First-principles data

BaScSb (space group I4/mmm) was studied in r2SCAN+rVV10, where its R(450 nm) equals 33 %, its R(550 nm) equals 36 %, its R(633 nm) equals 34 % and its R(650 nm) equals 32 %.
Within r2SCAN, Ti2VMo (space group F-43m, #216) is found to have a R(450 nm) of 51 %, a R(550 nm) of 55 %, a R(633 nm) of 58 % and a R(650 nm) of 59 %.
Within r2SCAN, La8RhIr3Au4 (space group R-3m, #166) is found to have a R(450 nm) of 40 %, a R(550 nm) of 48 %, a R(633 nm) of 62 % and a R(650 nm) of 63 %.
BaMgZn (space group P21/c, #14) was studied in r2SCAN, where its R(450 nm) equals 58 %, its R(550 nm) equals 59 %, its R(633 nm) equals 65 % and its R(650 nm) equals 66 %.
Sr2IrPt3Ge4 (space group P-4m2) was studied in r2SCAN, where its R(450 nm) equals 45 %, its R(550 nm) equals 60 %, its R(633 nm) equals 61 % and its R(650 nm) equals 61 %.
Within r2SCAN, SrNb5O8 (space group P4/m, #83) is found to have a R(450 nm) of 40 %, a R(550 nm) of 41 %, a R(633 nm) of 37 % and a R(650 nm) of 36 %.
La3Pd3Te4 (space group I-43d) was studied in r2SCAN+rVV10, where its R(450 nm) equals 38 %, its R(550 nm) equals 43 %, its R(633 nm) equals 46 % and its R(650 nm) equals 44 %.
Within r2SCAN, Pd2AuZn (space group Fm-3m) is found to have a R(450 nm) of 55 %, a R(550 nm) of 59 %, a R(633 nm) of 60 % and a R(650 nm) of 61 %.
Within r2SCAN, Sr4Pd3Cu (space group Pmm2, #25) is found to have a R(450 nm) of 42 %, a R(550 nm) of 46 %, a R(633 nm) of 48 % and a R(650 nm) of 47 %.
Within r2SCAN+rVV10, BaPt2Bi2 (space group I4/mmm, #139) is found to have a R(450 nm) of 41 %, a R(550 nm) of 48 %, a R(633 nm) of 58 % and a R(650 nm) of 59 %.
Within r2SCAN, La3CuZn2 (space group Cmmm, #65) is found to have a R(450 nm) of 61 %, a R(550 nm) of 60 %, a R(633 nm) of 57 % and a R(650 nm) of 57 %.
Within r2SCAN+rVV10, Ti2AsSe2 (space group R-3m, #166) is found to have a R(450 nm) of 41 %, a R(550 nm) of 37 %, a R(633 nm) of 36 % and a R(650 nm) of 37 %.